Calculated properties

Calculations on a L21 ScNi2Ga(110) slab (film 10.5 angstroms in thickness) with HSE12s (remark: doubtful: it includes the strain energy of another functional's geometry) yield a surface energy γ of 1.5 J/m².
Calculations on the (10-10) surface of Zr3FeAl3Si2 in P-62m (11.4 Å film) with r²SCAN yield a surface energy γ of 1.6 J/m².
Calculations on a Mn2TiS4(010) slab in No. 12 (film 8.2 angstroms in thickness) with DFT-LDA (remark: doubtful: it includes the strain energy of another functional's geometry) yield a surface energy γ of 1.0 J/m².
With LAK, we obtain for a Ge2SeTe(010) slab in No. 8 (film 10.1 angstroms in thickness) (remark: doubtful: it includes the strain energy of another functional's geometry) a surface energy γ of 0.3 J/m².
With HSE, we obtain for a CaAu2GaGe(100) slab in No. 129 (film 6.4 angstroms in thickness) (remark: doubtful: it includes the strain energy of another functional's geometry) a surface energy γ of 0.9 J/m².
With r²SCAN, we obtain for the (10-11) surface of Ca3N2 in P-3m1 (8.9 Å film) a surface energy γ of 0.8 J/m².
Calculations on a Hf5AlPb2(101) slab in No. 140 (film 7.4 angstroms in thickness) with GGA-PBEsol yield a surface energy γ of 1.7 J/m².
With PET-OMat-S (machine-learned potential), we obtain for an Ag2Cu7(11-20) slab in No. 162 (film 4.6 angstroms in thickness) a surface energy γ of 1.3 J/m².
Calculations on the (10-11) surface of Rh2ZnSn4 in R-3m (7.4 Å film) with PET-OMat-S (machine-learned potential) yield a surface energy γ of 0.7 J/m².
With OFR2, we obtain for a PoGa2Se4(100) slab in No. 87 (film 11.3 angstroms in thickness) (remark: doubtful: it includes the strain energy of another functional's geometry) a surface energy γ of 0.3 J/m².
With SOGGA, we obtain for an Ir2PdNi(11-20) slab in No. 166 (film 4.0 angstroms in thickness) (remark: doubtful: it includes the strain energy of another functional's geometry) a surface energy γ of 3.0 J/m².
With PET-OMat-S (machine-learned potential), we obtain for a CoPt4Zn(110) slab in No. 123 (film 3.9 angstroms in thickness) a surface energy γ of 1.9 J/m².
With rev-vdW-DF2, we obtain for the (100) surface of Nb6WRh in I4/mmm (4.6 Å film) (remark: doubtful: it includes the strain energy of another functional's geometry) a surface energy γ of 2.6 J/m².
Calculations on the (11-20) surface of TiAgIn in P63/mmc (4.6 Å film) with r²SCAN yield a surface energy γ of 1.0 J/m².
With GGA-PBEsol, we obtain for a Ta3W2Mo(010) slab in No. 65 (film 13.6 angstroms in thickness) a surface energy γ of 3.1 J/m².
Calculations on a Ta2MoFe(110) slab in No. 225 (film 4.4 angstroms in thickness) with GGA-PBEsol yield a surface energy γ of 2.8 J/m².
Calculations on a NbCoP(10-10) slab in No. 189 (film 10.4 angstroms in thickness) with PET-OMat-S (machine-learned potential) yield a surface energy γ of 2.3 J/m².
With HSE, we obtain for a Zr3RhPd2Al3(10-10) slab in No. 189 (film 12.4 angstroms in thickness) (remark: doubtful: it includes the strain energy of another functional's geometry) a surface energy γ of 2.0 J/m².
With SevenNet-l3i5 (machine-learned potential), we obtain for a MgZr3Rh4(11-20) slab in No. 166 (film 4.6 angstroms in thickness) a surface energy γ of 1.1 J/m².
With PET-MAD-S 1.6+D3(BJ) (machine-learned potential), we obtain for a ZrSnO4(100) slab in No. 119 (film 4.0 angstroms in thickness) a surface energy γ of 1.1 J/m².
With PET-OMat-S (machine-learned potential), we obtain for a GaAl2As3(10-10) slab in No. 186 (film 3.5 angstroms in thickness) a surface energy γ of 0.5 J/m².
Calculations on a Ga2V2O7(110) slab in No. 12 (film 14.6 angstroms in thickness) with SCAN+rVV10 (remark: doubtful: it includes the strain energy of another functional's geometry) yield a surface energy γ of 1.0 J/m².
Calculations on an Ag4Cu3(100) slab in No. 107 (film 5.6 angstroms in thickness) with HISS (remark: doubtful: it includes the strain energy of another functional's geometry) yield a surface energy γ of 1.0 J/m².
Calculations on an InAlPSb(11-20) slab in No. 156 (film 8.5 angstroms in thickness) with r²SCAN yield a surface energy γ of 0.6 J/m².